{"compound": "Si(100)-(2×1), with one H on each dimer atom", "system": "reaction Si-H* + Si2Cl6 → Si-Si(SiCl3)Cl2* + HCl (ligand exchange on a hydrogen-ended surface; SiCl3 = trichlorosilyl), 1.18 nm² cell", "method": "r2SCAN+rVV10", "remark": "not checked against measurements", "transition-state energy relative to the adsorbed state [eV]": 1.88, "apparent activation energy (TS relative to the separated reactants) [eV]": 1.42, "activation energy of the reverse reaction starting from the adsorbed products [eV]": 1.03, "overall activation energy, largest rise from any state to a later one, with desorption included [eV]": 1.88}
{"compound": "Si vacancy on the Ru/Si-terminated (110) surface of CsCl-type RuSi", "system": "non-reconstructed surface", "method": "r2SCAN meta-GGA", "remark": "not checked against measurements", "ν_0 along [001] from the Vineyard formula [THz]": 2.4, "TS imaginary frequency, magnitude, [001] direction [THz]": 0.6}
{"compound": "bare a-InGaZnO4 surface", "system": "F atom (bonded to 2 Zn of the surface) of reacted ClF3 (split into ClF2 (on In and O) and F (on Zn)), areal coverage of 0.86 per square nanometer", "method": "r2SCAN ΔSCF on r2SCAN+rVV10 geometries", "remark": "its lab check passed, but had no case like this; one small patch, and a learned potential made the glass; other products may be lower", "F 1s XPS binding energy referred to the vacuum level of the surface before adsorption and calibrated to a single measured peak [eV]": 689.81}
{"compound": "Si dangling bond (backed by two N and one O) near the interface of SiO2 on Si3N4", "system": "a-Si3N4 side of interface 2, d = 0.7 Å", "method": "HSE06 hybrid DFT", "remark": "one site in one model", "net spin moment of the cell at charge -1 [μB]": 0.00, "shortest bond length of the Si atom, to O, charge state -1 [Å]": 1.701, "IAO charge of the Si atom, charge state -1 [e]": 0.80}
{"compound": "wurtzite GaN", "space_group": "P63mc", "system": "O on N's site next to a vacancy of Ga, charge +1, spin 3/2, about Cs symmetry, nucleus: Ga with 4 N at 1.93 to 1.95 Å, 1.94 Å from the atom with the most spin, mean of 2 alike", "method": "HSE06 hybrid DFT", "remark": "a state with opposed spins is lower; the ground state is unsure", "⁶⁹Ga quadrupolar coupling constant C_Q [MHz]": 12.4, "η": 0.08, "net unpaired spin inside the atomic Voronoi polyhedron [electrons]": -0.005, "s-orbital spin population in the atom's PAW sphere [electrons]": -0.006, "l = 1 component of the spin population in the atom's PAW sphere [electrons]": -0.011, "d-orbital spin population in the atom's PAW sphere [electrons]": 0.009}
{"compound": "a-SiO2 (4.1 OH/nm²)", "system": "Ge2H6 adsorbed, lateral cell area: 1.45 nm²", "method": "rev-vdW-DF2//r2SCAN+rVV10", "remark": "not checked against measurements; one patch of a glass that a learned potential made; the slab has a lower form", "E_ads of the molecule (negative = bound) [eV]": -0.52}
{"compound": "adsorbed WO(C2H4)F3 on W(110)", "method": "rev-vdW-DF2", "remark": "this method missed its lab check", "formation energy w.r.t. W(s) + CH4(g) + HF(g) + H2O(g) + H2(g) [eV]": -3.25}
{"compound": "HfZrO4", "space_group": "Cmmm, orthorhombic", "system": "Au incorporated on the Zr sublattice", "method": "r2SCAN with HSE06 band edges", "remark": "spin-orbit coupling matters here, and is left out; less sure for a partly filled d or f shell; the host's gap may be too narrow", "E(−2/−1) - E_VBM [eV]": 2.79, "E_CBM - E(−2/−1) [eV]": 2.50, "E(−3/−2) - E_VBM [eV]": 3.28, "E_CBM - E(−3/−2) [eV]": 2.02}
{"compound": "pair of neutral Ti and Ag atoms in vacuum", "system": "lowest state found, E(AB) − E(A) − E(B)", "method": "scalar-relativistic LDA", "remark": "not checked against measurements", "V(r = 2 Å) [eV]": -0.948, "V(r = 2.2 Å) [eV]": -1.968, "V(r = 2.4 Å) [eV]": -2.319}
{"compound": "the bcc Mo(110) / 7.1 C atoms per nm² / bcc Mo(110) junction", "system": "listed from the bottom up, close-packed rows parallel", "method": "DFT (PBEsol)", "remark": "the same calculation in r2SCAN missed its lab check; an idealized interface", "work of separation for the easiest cleavage plane [J/m^2]": 5.66}
{"compound": "ABC-type thermal ALD of Ir on Ir(111) (A = IrCl3, B = HI, C = H2)", "system": "doses: 10 Pa for 2 s then 100 Pa for 10 s then 100 Pa for 10 s, with 5 s purges", "method": "a mean-field microkinetic model on optB88-vdW//rev-vdW-DF2 (worse than guessing on published processes)", "remark": "this model missed its lab check", "T_min of the ALD window (scan range 50–400 °C) [°C]": 100, "maximum ALD window temperature in a 50–400 °C scan [°C]": 225}
{"compound": "amorphous In-Ga oxide (In:Ga = 1:1)", "system": "Ga atom (bonded to 4 O at 1.83 to 1.88 Å), defect-free, quenched sample 3", "method": "r2SCAN meta-GGA", "remark": "such values missed their lab check; a learned potential made the glass", "C_Q (e²qQ/h) of ⁷¹Ga [MHz]": 6.6, "quadrupole asymmetry parameter η": 0.52}
{"compound": "first intermediate of Ge–O bond scission in Ge(OGeH3)(OH)2-OGeH3 (GeO2 cluster model) by HF in water", "system": "3 further explicit waters, etchant at 1 mol/L, associative path; at this point: adduct", "method": "B3LYP-D4/C-PCM", "Ge–O(leaving group) distance [Å]": 1.877, "Ge–F bond distance (new bond) [Å]": 1.899, "angle θ between the newly formed bond and the bond to the leaving group (LG) [deg]": 176}
{"compound": "O-site vacancy in amorphous quaternary In–Ga–Zn–O, In:Ga:Zn = 2:1:2", "method": "HSE06 (relaxed in HSE06)", "remark": "a learned potential made the glass; not checked against measurements; the RPA puts such levels lower in energy", "standard deviation over samples of the +2/0 transition level, between each charge's most stable site [eV]": 0.13}
{"compound": "wurtzite AlN with Mg on 8.33% of the cation sites and Si on 8.33% of the cation sites", "system": "(0001) film at +3% biaxial strain, one quasi-random Al40Mg4Si4N48 cell", "method": "r2SCAN+rVV10", "mass density ρ [g/cc]": 3.127, "effective polar phonon frequency perpendicular to c [cm⁻¹]": 611, "effective polar phonon frequency along c [cm⁻¹]": 577}
{"compound": "gaseous RuCl(NH2)", "system": "name: amidochlororuthenium", "method": "ωB97M-V//ωB97X-D3(BJ)", "remark": "not checked against measurements; spin-contaminated", "ionisation energy (vertical) [eV]": 8.84}
{"compound": "CH3F(a) → CH3(a) + F(a) on the Ru(0001) facet", "method": "harmonic transition-state theory on optB88-vdW//rev-vdW-DF2", "remark": "the same calculation in rev-vdW-DF2 missed its lab check on barriers", "log10 of the rate constant of the forward reaction in s⁻¹ at 200 °C": -2.4, "log10 of the rate constant of the forward reaction in s⁻¹ at 300 °C": 0.1, "log10 of the rate constant of the forward reaction in s⁻¹ at 400 °C": 1.8, "log10 of the site-normalized backward rate constant in s⁻¹ at unit coverages, 300 °C": -9.4, "log10 of the reaction probability per incident gas molecule at 300 °C": -11.9}
{"compound": "the gas-phase dissociative ionization e⁻ + HfCl4(py) → HfCl3(py) + Cl⁺ + 2 e⁻", "system": "py: pyridine", "method": "r2SCAN-D4//ωB97X-D3(BJ)", "remark": "not checked against measurements", "thermochemical threshold at 0 K [eV]": 17.54}
{"compound": "non-crystalline In–Ga–Zn oxide with [In]:[Ga]:[Zn] = 5:1:3", "system": "In atom (bonded to 6 O; 3.81 Å from the defect) at an O vacancy (charge 0; the missing O was bonded to 3 In and 1 Zn; nearest metals In at 1.7 Å, In at 1.8 Å, In at 2.7 Å, Zn at 2.7 Å and In at 3.6 Å)", "method": "r2SCAN meta-GGA", "remark": "such values missed their lab check, which had only other elements; a learned potential made the glass", "C_Q (e²qQ/h) of ¹¹⁵In [MHz]": 32, "quadrupole asymmetry parameter η": 0.58}
{"compound": "α-MoSi2", "space_group": "I4/mmm", "system": "Co on Mo's site", "method": "DFT (PBEsol)", "remark": "not checked against measurements", "ΔE_f at a hydrostatic volume change ΔV/V_0 = -1.5% [meV]": -81, "ΔE_f at a hydrostatic volume change ΔV/V_0 = +1.5% [meV]": 73, "strain-induced change in formation energy, (001) biaxial strain of +2% [meV]": 73, "ΔE_f at -1% strain under uniaxial stress along [100] [meV]": -37, "ΔE_f at +1% strain under uniaxial stress along [100] [meV]": 12}
{"compound": "non-crystalline In–Ga–Zn oxide with [In]:[Ga]:[Zn] = 1:3:2", "system": "O atom (bonded to 1 In and 2 Ga at 1.83 to 2.25 Å), defect-free, melt-quenched sample 3", "method": "HSE06 on r2SCAN geometries", "remark": "such values missed their lab check; a learned potential made the glass", "oxygen-17 quadrupolar coupling C_Q [MHz]": -4.23}
{"compound": "OH adlayer on the Si-terminated TiSi(210) surface (b < c < a)", "system": "simulation cell of 0.97 nm² in the surface plane", "method": "rev-vdW-DF2", "work function at an adsorbate density of 1.0 nm⁻² [eV]": 4.48, "average Bader charge per adsorbate at a coverage of 1.0 nm⁻² [e]": -0.55, "work function at an adsorbate density of 4.1 nm⁻² [eV]": 3.85, "average Bader charge per adsorbate at a coverage of 4.1 nm⁻² [e]": -0.76, "work function at an adsorbate density of 6.2 nm⁻² [eV]": 4.02, "average Bader charge per adsorbate at a coverage of 6.2 nm⁻² [e]": -0.69}
{"compound": "SiClN(C(CH3)(NCH3))(CH3) adsorbed on a silicon-terminated NiSi2(111) slab", "method": "optB88-vdW//rev-vdW-DF2", "remark": "the same calculation in rev-vdW-DF2 missed its lab check", "formation energy against CH4(g), NH3(g), SiH4(g), HCl(g) and H2(g) [eV]": 1.89}
{"compound": "glassy Al2O3", "system": "reaction Al-O + HCl → Al-Cl + H-O of one molecule with one Al-O bond, one typical bond, r = 1.83 Å, θ(Al–O–Al) = 98°/107° to it, nearest neighbors of attacked Al: 5 O, of leaving O: 3 Al", "method": "r2SCAN+rVV10", "remark": "a learned potential made the glass; other bonds change too; the molecule falls apart with no barrier; the attacked bond doesn't fully break", "ZPE correction to ΔE_rxn (relative to the separated gas molecule and glass) [eV]": 0.17}